Formula; System; Theory; Remark; Result
(101)-oriented SiO2 in the α-cristobalite phase with a surface NH2 concentration of 4.9/nm²; reaction N-H* + Sn(NMe2)4 → N-Sn(NMe2)3* + HNMe2 (first ligand exchange), 1.63 nm² supercell; r2SCAN+rVV10; the surface is metastable, as it has a lower form; "transition-state interatomic distance of the H–N bond made in the reaction 1.28 Å; transition-state interatomic distance of the Sn–N bond made in the reaction 2.42 Å; d(N–H) at the TS (bond cleaved) 1.32 Å; d(Sn–N) at the TS (bond cleaved) 2.17 Å; lower bound on ν_imag at the transition state 1155 cm⁻¹"
NH2/NH-terminated amorphous Si3N4 (4.3 NH2/nm², 4.3 NH/nm²); "reaction BuNH2 → C4H10N* + H* (by N-H scission, opening one of the surface's Si-N bonds; BuNH2 = butylamine), surface cell area 1.16 nm²"; r2SCAN+rVV10; "one patch of a glass that a learned potential made; the slab has a lower form"; "d_TS(H–N) of the bond formed in the reaction 1.66 Å; d_TS(N–Si) of the bond formed in the reaction 1.90 Å; d_TS(N–H) of the bond cleaved in the reaction 1.07 Å; d_TS(N–Si) of the bond cleaved in the reaction 2.63 Å; lower bound on ν_imag of the transition state 269 cm⁻¹"